| Compound | Space group | Theory | Remark | Energy of mixing from SnSi3O8 and SnHf3O8 in the C2/m structure [meV/atom] |
|---|---|---|---|---|
| triclinic SnHfSi₂O₈ | P1̄, no. 2 | DFT-PBEsol | doubtful: it includes the strain energy of another functional's geometry | 46.36 |